DFT results

When ordered Ge0.25Si0.75O2 (C2/m) (-1% uniaxial strain along [001]) is calculated with DFT (r2SCAN), the hole conductivity effective mass (directional harmonic mean) is 1.240 mₑ.
When Al3As2Sb (P3m1) (-0.5% biaxial strain in the (0001) plane) is calculated with WC, the hole conductivity effective mass (directional harmonic mean) is 0.311 mₑ.
We ran RPBE on Ba3ZrTi2O9 (Pmm2) (remark: doubtful) and found that its hole conductivity effective mass (directional harmonic mean) is 1.363 mₑ.
We ran revTPSS on ordered Ba0.5Sr0.5TiO3 (Pm) (+3% uniaxial strain along [100], other dimensions held) (remark: doubtful) and found that its hole conductivity effective mass (directional harmonic mean) is 1.248 mₑ.